Calculated properties

bare (0001)-oriented ruthenium surface, surface Ru atom (bonded to 9 Ru, and to O of the adsorbate; 0.1 Å above the adsorbate-free surface's top heavy atom; one of 3 alike) beside intact adsorbed Hf(OMe)4, θ = 0.99 nm⁻² by r2SCAN on r2SCAN+rVV10 geometries => ground-state Bader charge of Ru 0.16 e, Bader charge on core-ionised Ru, counting the hole's positive charge -0.13 e, spread of initial-state Ru 3d5/2 binding-energy shifts over like sites (maximum minus minimum) 0.11 eV